Calculated properties

Formula  System  Functional  Remark  O 1s XPS binding energy shift (initial-state approximation) referenced to the mean of all O sites in the defect-free film [eV]  Initial-state ΔBE(O 1s) vs. the same atom without the defect [eV]
amorphous InGaZnO4 of low density (4.75 g/cm³)  O atom (bonded to 3 Ga; 2.97 Å from the defect) at an O vacancy holding two H (charge +2; as one H on metal and a hydroxyl; the missing O was bonded to 1 Ga and 2 Zn; nearest metals Ga at 1.8 Å, Zn at 2.5 Å, Zn at 2.8 Å, In at 3.1 Å and Ga at 3.7 Å)  r²SCAN  not checked against measurements; a learned potential made the glass; without the cell's charged background, about 0.2 eV higher per unit of positive charge; with the core hole its sign may differ  0.64  0.31